1. Sr2CaPbTe4 (P2/m): optPBE-vdW heat of formation -1.4 eV/atom
2. Cd2Hg4Se3S3 (No. 1): TM heat of formation -0.3 eV/atom